Computed values

β-silicon nitride (space group P6_3/m), Ti substituting for Si neighboring a H interstitial defect, charge -2, spin 1/2, about Cs symmetry, nucleus: N with 2 Si at 1.62 to 1.67 Å and 1 Ti at 1.98 Å, 1.98 Å from the atom with the most spin, mean of 2 alike by r2SCAN on HSE06 geometries -> quadrupolar coupling constant C_Q for nitrogen-14 1.15 MHz, N↑ − N↓ in the atom's Voronoi cell 0.035 electrons
gaseous TeO2Cl2⁻, doublet, anion of: dichlorodioxotellurium by ωB97X-D3(BJ) -> minimum Te–O distance between central atom and ligand 1.777 Å, longest Te–O distance from the central atom to a ligand 1.944 Å, r(Te-Cl) (center to ligand) 2.519 Å, ∠Cl–Te–Cl 153 °, smallest chlorine–tellurium–oxygen angle 78 °, largest chlorine–tellurium–oxygen bond angle 98 °
single Pd atom on freestanding 1H-phase MoSe2 monolayer with both Se atoms removed from each of two neighbouring columns by r2SCAN+rVV10 (remark: not checked against measurements; leaving the opening costs more) -> ΔE‡ for passage through the sheet, relative to the landing site 0.26 eV
the gas-phase dissociative ionization e⁻ + WSCl → WS⁺ + Cl + 2 e⁻ by CCSD(T)//ωB97X-D3(BJ) (remark: not checked against measurements) -> thermodynamic energy threshold E_thr at 0 K 12.12 eV
Ti(cyclo[CCHCHCHCHCH])(C6H6) adsorbed on Si-terminated C54-TiSi2(111) precovered with 15.4 Si per nm², cell cross-section 1.82 nm^2 by RPBE//rev-vdW-DF2 (remark: the same calculation in rev-vdW-DF2 missed its lab check on clean surfaces; the surface itself rearranges; the layer rearranges into a lower form than its reference; the layer is metastable) -> ΔE_f (vs. Ti(s), CH4(g), H2(g)) 13.92 eV
amorphous In-Zn mixed oxide with a molar In-to-Zn ratio of 1:1, Zn atom (bonded to 4 O at 1.89 to 2.05 Å), quenched structure 4, no defects by HSE06 on r2SCAN geometries (remark: such values missed their lab check; a learned potential made the glass) -> ⁶⁷Zn quadrupole coupling constant (C_Q) 27.4 MHz
hexagonal wurtzite Al0.75Sc0.25N with a cation-site Si fraction of 8.33% and an anion-site C fraction of 8.33%, zero pressure, one Al32Sc12Si4C4N44 SQS by HSE06 -> static dielectric constant perpendicular to c at fixed strain 9.27, κ_33 (static, fixed strain) 12.76
HfO2:(Gd,Ta) in the polar Pca2₁ phase, on 6.25% and 6.25% of cation sites respectively, stress-free cell, one SQS of composition Hf28Gd2Ta2O64, uniform +P to -P reversal, polar ↔ spacer layers by r²SCAN (remark: not checked against measurements) -> ΔE between final and initial polarization states, E_final − E_initial, with dopants kept on their original sites -2.3 meV per formula unit, spontaneous polarization P_s (half the switched charge along c) 51.5 μC/cm²